DFT results

crystal & symmetry & system & functional & remark & result & experimental value \\
\hline
BiSbSeTe$_2$ & P2/m & two-dimensional structure, thickness of 2 layers & PBE+D3(BJ) & - & calculated minimum direct energy gap 0.476 eV & - \\
PbSiC$_2$ & P3m1 & (11$\bar{2}$0) face, thickness t = 5.1 Å & PBE & - & surface energy γ 0.82 J/m2 & - \\
rock-salt zinc oxide & Fm$\bar{3}$m & (110) face, thickness t = 6.0 Å & PBEsol+D3(BJ) & - & surface energy γ 2.37 J/m2 & - \\
Sn$_5$GeN$_8$ & Pm & - & PBEsol & - & cell volume per atom 15.6 Å^3/atom & - \\
A-type lanthanum oxide & - & (0001) face, thickness t = 6.0 Å & PBE & - & conduction band minimum below the vacuum level 1.82 eV & La2O3 (P-3m1): electron affinity = 1.9 eV \\
MoTaC$_2$ & P$\bar{6}$m2 & - & optB88-vdW & - & D(E) averaged from about 0.4 eV below to about 0.4 eV above E$_F$ 0.525 states/eV per atom & - \\
SnSSe & Cm & two-dimensional structure, 1L nanosheet & PBE+D3(BJ) & doubtful & conduction band minimum below the vacuum level 5.12 eV & - \\
Cd$_3$ZnS$_4$ & P$\bar{4}$3m & - & PBEsol & - & formation energy per atom -0.68 eV/atom & - \\